Simulation summary

At the HSE06 level, a Sn_Te center in ZnTe shows a distance from the Sn atom to its nearest neighbour, Zn (charge -2) of 2.49 Å and a displacement of the Sn atom from the lattice site (charge -2) of 0.04 Å.